{"formula": "Ga6SbBi5", "sg": "Cm", "case": "-1.5% [010] uniaxial strain", "xc": "BLYP", "remark": "doubtful", "near-Fermi-level density of states (DOS, window half-width ≈ 0.4 eV) [states/eV per atom]": 0.163, "E_strained − E_unstrained [meV per atom]": 1.144}
{"formula": "Sr3Zr2RuO9", "sg": "P4/mmm", "xc": "LDA", "near-Fermi-level density of states (DOS, window half-width ≈ 0.4 eV) [states/eV per atom]": 0.309, "largest local spin magnetic moment μ_spin [μ_B]": 0.000}
{"formula": "hafnium molybdenum nitride HfMoN2", "sg": "P-3m1", "case": "P-3m1 ordering, 8% unlike pairs", "xc": "SCAN", "near-Fermi-level density of states (DOS, window half-width ≈ 0.4 eV) [states/eV per atom]": 0.399}
{"formula": "Pd4Se3S5", "sg": "R3", "case": "(0001)-plane biaxial strain: +1.6%, cell clamped out of plane", "xc": "PBE", "near-Fermi-level density of states (DOS, window half-width ≈ 0.4 eV) [states/eV per atom]": 0.609, "E_strained − E_unstrained [meV per atom]": 5.542, "mean in-plane stress σ∥ (positive = tensile) [GPa]": 2.787}